DFT results

* hafnium oxide [Pca2_1], complex formed by substitutional Ti on the Hf site and substitutional Si on the Hf site, charge -3, spin 3/2, about C1 symmetry, nucleus: O with 3 Hf at 2.07 to 2.18 Å, 4.56 Å from the atom with the most spin: HSE06 hybrid DFT (remark: a state with opposed spins is lower; the ground state is unsure; the electron may be partly the host's own) smallest-magnitude principal value of the ¹⁷O hyperfine tensor -6.68 MHz, ¹⁷O A-tensor eigenvalue of intermediate magnitude -6.83 MHz, largest-magnitude principal value of the ¹⁷O hyperfine tensor -9.97 MHz, core-polarization contribution to the ¹⁷O isotropic hyperfine coupling constant 0.65 MHz
* alpha-quartz germanium dioxide, complex formed by substitutional F on the O site and substitutional F on the O site, charge -1, spin 1/2, about C1 symmetry, nucleus: O with 2 Ge at 1.72 to 1.82 Å, 1.82 Å from the atom with the most spin, the higher in isotropic coupling's size of 2 such: HSE06 hybrid DFT (remark: this charge is never the stable one) smallest-magnitude principal value of the ¹⁷O hyperfine tensor -104 MHz, ¹⁷O A-tensor eigenvalue of intermediate magnitude -104 MHz, largest-magnitude principal value of the ¹⁷O hyperfine tensor -125 MHz, core-polarization contribution to the ¹⁷O isotropic hyperfine coupling constant 3.38 MHz
* α-Al2O3 [R-3c], C on Al's site next to Mg on Al's site, charge +2, spin 1, about C1 symmetry, nucleus: O with 2 Al at 1.85 to 1.90 Å and 1 Mg at 1.97 Å, with the most spin: HSE06 hybrid DFT smallest-magnitude principal value of the ¹⁷O hyperfine tensor 35.4 MHz, ¹⁷O A-tensor eigenvalue of intermediate magnitude 38.4 MHz, largest-magnitude principal value of the ¹⁷O hyperfine tensor -149 MHz, core-polarization contribution to the ¹⁷O isotropic hyperfine coupling constant 52.5 MHz
* HfZrO4 [Pc], C on O's site next to Y on Zr's site, polar orthorhombic phase, Hf and Zr in alternate (001) planes, charge 0, spin 1/2, on the O site with 2 Hf and 1 Zr at a mean 2.11 Å, about C1 symmetry, nucleus: O with 1 C at 1.42 Å, 2 Hf at 2.10 to 2.88 Å and 1 Zr at 2.19 Å, 1.42 Å from the atom with the most spin: HSE06 hybrid DFT (remark: this charge is never the stable one) smallest-magnitude principal value of the ¹⁷O hyperfine tensor 7.11 MHz, ¹⁷O A-tensor eigenvalue of intermediate magnitude 8.53 MHz, largest-magnitude principal value of the ¹⁷O hyperfine tensor -61.0 MHz, core-polarization contribution to the ¹⁷O isotropic hyperfine coupling constant 18.6 MHz
* monoclinic zirconia [P2_1/c], complex formed by substitutional Hf on the Zr site and substitutional Ge on the Zr site, charge -1, spin 1/2, about C1 symmetry, nucleus: O with 3 Zr at 2.09 to 2.17 Å, 2.58 Å from the atom with the most spin: HSE06 hybrid DFT (remark: this charge is never the stable one) smallest-magnitude principal value of the ¹⁷O hyperfine tensor -47.2 MHz, ¹⁷O A-tensor eigenvalue of intermediate magnitude -47.4 MHz, largest-magnitude principal value of the ¹⁷O hyperfine tensor -74.3 MHz, core-polarization contribution to the ¹⁷O isotropic hyperfine coupling constant 6.74 MHz